Formula; Symmetry; Theory; Remark; Excess enthalpy over a mechanical mixture of P21 HfSiO₄ and P21 GeSiO₄ [meV per atom]
HfGeSi₂O₈; P2₁, no. 4; PW91; doubtful: it includes the strain energy of another functional's geometry; 5.539